First-principles data

Task: estimate the r2SCAN on r2SCAN+rVV10 geometries result for reacted SiCl2 (split into ClSi (on Ni and Si) and Cl (on Si)) on clean NiSi(010) surface (indexed in Pnma with b as the shortest axis) (coverage = 0.89/nm2) (remark: the thin slab distorts; the surface is metastable, as it has a lower form; other products may be lower).
Answer: work function after adsorption 5.18 eV

Q: What does DFT (r2SCAN) give for O_i in a-In-Ga-Zn-O (In:Ga:Zn = 1:3:6) (at a site where it rests at charge 0 as a peroxide ion, with O bonded to Ga at 1.93 Å, Ga at 1.95 Å, and O bonded to Zn at 1.97 Å, Zn at 2.05 Å, Fermi level at the conduction band minimum, against ½O2) (remark: a learned potential made the glass; not checked against measurements, and a related check on crystals missed; a single hole may be bound too weakly; one site in one model; includes a lasting rearrangement of the glass)?
A: The formation energy in charge state -1 is -0.27 eV.

Task: estimate the DFT (r2SCAN) result for substitutional Re on the Au site at the (111) intrinsic stacking fault in cubic Au (space group #225).
Answer: net atomic charge of Re from Bader analysis, site nearest the fault plane 0.74 e, nearest-neighbor distance of Re on the site nearest the fault plane 2.874 Å, Bader charge of Re far from the fault 0.73 e, nearest-neighbor distance of Re far from the fault 2.871 Å and relaxation volume far from the fault -1.9 Å^3

Task: estimate the r2SCAN+rVV10//rev-vdW-DF2 result for detachment of the C(CHCH3)CHCHCHCH ring from Ir(cyclo[C(CHCH3)CHCHCHCH])* on Ir(211), with both the ring and Ir remaining adsorbed (remark: this method puts whole depositions too far uphill).
Answer: ΔE of reaction with adsorbates at infinite separation 0.42 eV

Task: estimate the transition-state theory on optB88-vdW//r2SCAN+rVV10 result for the reaction [C5H4N]* + Ru(tmm)(CO)3 → [C5H4N]Ru(tmm)(CO)2* + CO (Ru(tmm)(CO)3 = tricarbonyl(trimethylenemethane)ruthenium) at a full inhibitor layer of pyridine (bound by pyridine → C5H4N* + ½ H2; 4.7 per nm²) on bare W(110) (1.48 nm² cell, gas at 10 Pa) (remark: not checked against measurements; from a constrained structure, not a true saddle; other bonds change too; with estimated vibrations).
Answer: log10 of the rate constant from the adsorbed state in s⁻¹ at 250 °C -19.5

Task: estimate the rev-vdW-DF2 result for the reaction Ru(cymene)(tmm)* → Ru(CH2C(CH)CH2)(cymene)* + H* on Ru(0001) precovered with 5.0 H per nm² (1.59 nm² cell, cymene: p-cymene, tmm: trimethylenemethane) (remark: the search may have missed a lower arrangement of the layer).
Answer: TS C···H distance (bond cleavage) 1.58 Å, magnitude of the TS imaginary frequency with the slab atoms held fixed 963 cm^-1, Q_ads^TS (Bader, net) -0.01 e and E_ZPE(TS) − E_ZPE(IS) -0.15 eV

Task: estimate the RPBE//rev-vdW-DF2 result for atomic H surface species on the Si-terminated (110) face of Mo5Si3 (remark: the same calculation in rev-vdW-DF2 missed its lab check).
Answer: E_form (ref. H2(g)) -0.42 eV

Q: What does rev-vdW-DF2 give for the elementary step Co(CH2CHCH)* + * → Co* + CH2CHCH* on Co(0001) (remark: this method puts whole depositions too far uphill)?
A: The ΔE of reaction with adsorbates at infinite separation is -0.06 eV.

Q: What does HSE06 ΔSCF on r2SCAN+rVV10 geometries give for an O atom (in C5H6OZr; bonded to H and Zr, and to Zr of the surface) of the adsorbed product of the step (O)2Zr(C5H5)(NMe2)* + H2O → (O)2Zr(C5H5)(OH)* + HNMe2 (earlier: ZrCp(NMe2)3 binds at O-H and loses NMe2 as HNMe2, then the grafted group loses NMe2 as HNMe2 to another O-H) on surface-hydroxylated m-ZrO2(-111) (4.5 OH_br/nm²) (coverage = 0.75/nm2) (remark: not checked against measurements; the product may have lower forms)?
A: The O 1s core-level shift with respect to O bound to 2 H atoms in gaseous H2O is -4.08 eV.

Task: estimate the harmonic transition-state theory on rev-vdW-DF2 result for the step in which adsorbed Mo(OH)Cl4 and adsorbed H react to give adsorbed MoCl4 and adsorbed H2O on Mo(321) (remark: this method missed its lab check on barriers; only an estimate, as no saddle converged).
Answer: log₁₀(k1/s⁻¹), forward step, per site with θ = 1 for each adsorbed reactant, T = 200 °C 4.6, log₁₀(k1/s⁻¹), forward step, per site with θ = 1 for each adsorbed reactant, T = 300 °C 6.6 and log₁₀(k1/s⁻¹), forward step, per site with θ = 1 for each adsorbed reactant, T = 400 °C 7.9

Q: What does ωB97M-V//ωB97X-D3(BJ) give for the encounter complex for gas-phase conversion of TaI5 and AlH(CH3)2 into TaHI4 and Al(CH3)2I by ligand exchange (calculated as a singlet) (remark: not checked against measurements)?
A: The H(298 K) − ΣH(free reactants, 298 K) is -32.2 kJ mol⁻¹.

Q: What does PBE0-D3(BJ)//ωB97X-D3(BJ) give for gaseous In(acac)3 (name: tris(acetylacetonato)indium) (remark: not checked against measurements)?
A: The vertical IP is 7.78 eV, the first adiabatic ionization energy is 7.51 eV, the adiabatic EA is 0.22 eV and the anion VDE is 0.74 eV.